H-decorated V_O near the interface of amorphous Al$_2$O$_3$ on SnO(001), 2.7 Å into the SnO from interface 1
functional: TASK
remark: one site in one model; one charge is only metastable; the passivant doesn't stay bonded at the defect; includes a wider rearrangement of the stack; an unsure charge correction; its depth differs with its charge; the same calculation in HSE06 missed its lab check
transition level above valence band of SnO (+3/+2): 0.82 eV
transition level above valence band of SnO (+3/+1): 0.74 eV
transition level above valence band of SnO (+1/-1): 1.47 eV